Simulation summary

At the DFT-r2SCAN level, a neutral vacancy on the Pt sublattice (V<sub>Pt</sub>) in Pd<sub>4</sub>PtSe<sub>8</sub> in R-3m (52-atom cell) (remark: doubtful) shows a density of electronic states g(E) within roughly 0.4 eV on either side of the Fermi level of 0.362 states/eV per atom.